DFT results

ordered Si0.5Sn0.5 (P-3m1, no. 164) by DFT (PBEsol) (remark: doubtful) => mean density of states in a window of roughly ±0.2 eV centred on EF 0.282 states/eV per atom
CrTi4C5 (R-3m, no. 166), -1.5% biaxial (0001) strain at constant perpendicular cell length by DFT (PBE) => mean density of states in a window of roughly ±0.2 eV centred on EF 0.260 states/eV per atom, near-EF spin polarization 3.74 %, largest atomic spin magnetic moment 0.266 μ_B, ΔE vs. the undeformed cell 9.058 meV atom⁻¹, avg. in-plane stress (+ = tension) -10.23 GPa
Ga2Th (P6/mmm, no. 191), +1.5% (0001) biaxial strain by DFT (PBEsol) => mean density of states in a window of roughly ±0.2 eV centred on EF 0.222 states/eV per atom, ΔE vs. the undeformed cell 5.238 meV atom⁻¹, avg. in-plane stress (+ = tension) 2.614 GPa
TaRuSr2O6 (P4/mmm, no. 123) by r2SCAN meta-GGA => mean density of states in a window of roughly ±0.2 eV centred on EF 0.191 states/eV per atom, near-EF spin polarization -82.64 %, largest atomic spin magnetic moment 0.818 μ_B